Computed values

Crystal	Space group	Functional	Result
orthorhombic HfZr2As3	Immm	DFT (r2SCAN)	CIE L* 69; redness (a*) -1; CIELAB b* (+ yellow, − blue) -1; CIELAB chroma C* 1
orthorhombic MgSn2O3	Pnma	DFT (r2SCAN)	incompressibility 53 GPa
orthorhombic potassium sulphate	Pnma	DFT (r2SCAN)	⟨V_Bader⟩(K) 18.8 Å³; ⟨V_Bader⟩(S) 3.5 Å³; ⟨V_Bader⟩(O) 16.6 Å³
orthorhombic PdCu5Ga2	Pbam	DFT (r2SCAN)	unscreened plasma frequency 6.59 eV; Fermi velocity v_F (rms) 8.07 ×10⁵ m/s; resistivity–mean free path product (ρλ) 9.61 ×10⁻¹⁶ Ω m²; smallest intraband plasma frequency 6.32 eV; maximum plasma energy ħω_p 6.76 eV; product of bulk resistivity and mean free path (ρ_0λ) along the optimal axis 9.34 ×10⁻¹⁶ Ω m²